Simulation summary

With LDA, we obtain for LiLuNiSn (F-43m) (+2% biaxial strain parallel to (001)) an energy relative to the unstrained cell of 7.554 meV/atom and a mean in-plane stress, positive in tension of 3.755 GPa. Calculations on NaSbSe2 (R-3m) (+1.5% biaxial strain parallel to (11-20)) with Hartree-Fock yield an energy relative to the unstrained cell of 2.983 meV/atom and a mean in-plane stress, positive in tension of 1.121 GPa. With PET-OMat-S (machine-learned potential), we obtain for 2H-YCuO2 (P63/mmc) (+1.6% uniaxial strain along [0001], other dimensions held) an energy relative to the unstrained cell of 3.381 meV/atom and a uniaxial stress, positive in tension of 4.292 GPa. With r2SCAN+D3(BJ)-ATM, we obtain for YScGe2O7 (C2) (-2.4% biaxial strain in the (001) plane) an energy relative to the unstrained cell of 9.605 meV/atom and a mean in-plane stress, positive in tension of -5.008 GPa. With r2SCAN, we obtain for Ca4PbTe5 (I4/mmm) (strained +1.8% in shear between [100] and [001]) an energy relative to the unstrained cell of 0.612 meV/atom and a shear stress of 0.329 GPa. Calculations on MgCd2Te3 (Cmc21) (-2.25% uniaxial deformation along [001], cell otherwise fixed) with MACE-MPA-0 (machine-learned potential) yield an energy relative to the unstrained cell of 3.446 meV/atom and a uniaxial stress, positive in tension of -1.365 GPa. Calculations on hexagonal-diamond Ge (P63/mmc) (+2.4% biaxial strain in the (11-20) plane) with vdW-DF3-opt2 yield an energy relative to the unstrained cell of 12.02 meV/atom and a mean in-plane stress, positive in tension of 3.285 GPa. Calculations on Hf2TiMnAl3 (P6mm) (+2% uniaxial deformation along [11-20], cell otherwise fixed) with MACE-MPA-0 (machine-learned potential) yield an energy relative to the unstrained cell of 3.751 meV/atom and a uniaxial stress, positive in tension of 3.428 GPa.